Calculated properties

[r2SCAN on r2SCAN+rVV10 geometries] α-SiO2(0001) (quartz) with 9.7 geminal Si–OH groups per nm², intact adsorbed HNMe2, adsorption density 0.70 nm⁻²: vacuum-level shift upon adsorption (vs. the adsorbate-free surface) = -0.93 eV
[r2SCAN on r2SCAN+rVV10 geometries] bare alpha-Al2O3 (0001), intact adsorbed PH3, adsorption density 0.73 nm⁻²: vacuum-level shift upon adsorption (vs. the adsorbate-free surface) = -0.75 eV
[r2SCAN on r2SCAN+rVV10 geometries] bare Si(100), with buckled dimers (p(2×2)), reacted SiMe3F (split into C3H9Si (on Si) and F (on Si)), coverage 0.85 per nm² (remark: other products may be lower): vacuum-level shift upon adsorption (vs. the adsorbate-free surface) = -0.37 eV
[r2SCAN on r2SCAN+rVV10 geometries] monoclinic HfO2(-111) fluorinated to 18.3 F atoms/nm², intact adsorbed SiMe2(NMe2)2, adsorption density 0.76 nm⁻² (remark: the surface is metastable, as it has a lower form; a bond of the surface opens): vacuum-level shift upon adsorption (vs. the adsorbate-free surface) = -2.75 eV